Simulation summary

When In on Mo's site at the ⟨100⟩ edge dislocation in molybdenum [Im-3m] (b = ⟨100⟩, ξ ∥ ⟨011⟩, (011) glide plane, defect repeated periodically every 8.9 Å along the line) is calculated with r2SCAN on PBEsol geometries (remark: this method missed its lab check in other metals), the binding energy to the dislocation (positive = attractive) is 1.48 eV.

We ran HSE06 on r2SCAN geometries on Be on Ga's site at the perfect screw dislocation in gallium phosphide [F-43m] (Burgers vector 1/2⟨110⟩, line along ⟨110⟩, core structure: glide set, reconstructed with a double period, one defect per 15.4 Å of line) (remark: the same calculation in r2SCAN missed its lab check in Si) and found that its binding energy to the dislocation (positive = attractive) at a Fermi level 0.4 eV above the VBM is 1.13 eV and its binding energy to the dislocation (positive = attractive) at a Fermi level 1.74 eV above the VBM is 0.10 eV.

We ran RPBE on PBEsol geometries on Rh on Ru's site at the basal ⟨a⟩ edge dislocation in Ru [P63/mmc] (Burgers vector 1/3⟨11-20⟩, line along ⟨1-100⟩, glide plane (0001), one defect per 9.3 Å of line) (remark: the same calculation in r2SCAN missed its lab check in other metals) and found that its binding energy to the dislocation (positive = attractive) is 0.27 eV.

We ran DFT-r2SCAN on the Ge vacancy at the 30° Shockley partial in Ge [Fd-3m] (Burgers vector 1/6⟨112⟩, line along ⟨110⟩, glide plane (111), core structure: glide set, with its core atoms paired along the line, one defect per 16.1 Å of line) (remark: this method missed its lab check in Si) and found that its binding energy to the dislocation (positive = attractive) at a Fermi level 0.09 eV above the VBM is 1.24 eV and its binding energy to the dislocation (positive = attractive) at a Fermi level 0.23 eV above the VBM is 1.19 eV.

When Mg on Si's site at the 90° Shockley partial in silicon [Fd-3m] (Burgers vector 1/6⟨112⟩, line along ⟨110⟩, glide plane (111), core structure: glide set, with the double-period reconstruction, one defect per 15.4 Å of line) is calculated with DFT-r2SCAN (remark: this method missed its lab check), the binding energy to the dislocation (positive = attractive) at a Fermi level 0.07 eV above the VBM is 1.20 eV and the binding energy to the dislocation (positive = attractive) at a Fermi level 0.59 eV above the VBM is 1.01 eV.

When Sn on Ga's site at the threading mixed (a+c) dislocation in gallium nitride [P6$_{3}$mc] (b = (1/3)⟨11-23⟩, u = [0001], gliding on (1-100), lowest-energy core of those found, linear defect density 1/(10.4 Å)) is calculated with HSE06 on r2SCAN geometries (remark: the same calculation in r2SCAN missed its lab check in Si; may not be converged with the cell's size; the clean core glided as it trapped holes), the binding energy to the dislocation (positive = attractive) at a Fermi level 1 eV above the VBM is 0.90 eV and the binding energy to the dislocation (positive = attractive) at a Fermi level 2.79 eV above the VBM is 2.25 eV.

When the C vacancy at the Si core of the basal 90° Shockley partial in silicon carbide [P6$_{3}$mc] (4H polytype, Burgers vector 1/3⟨1-100⟩, line along ⟨11-20⟩, glide plane (0001), core structure: glide set, with the double-period reconstruction, one defect per 12.3 Å of line) is calculated with HSE06 on r2SCAN geometries (remark: the same calculation in r2SCAN missed its lab check in Si), the binding energy to the dislocation (positive = attractive) at a Fermi level 0.6 eV above the VBM is 1.39 eV and the binding energy to the dislocation (positive = attractive) at a Fermi level 2.91 eV above the VBM is 3.00 eV.

We ran r2SCAN on PBEsol geometries on Cu on Rh's site at the 1/2⟨110⟩ edge dislocation in rhodium metal [Fm-3m] (b = 1/2⟨110⟩, ξ ∥ ⟨112⟩, (111) glide plane, defect repeated periodically every 9.3 Å along the line) (remark: this method missed its lab check in other metals) and found that its binding energy to the dislocation (positive = attractive) is 0.34 eV.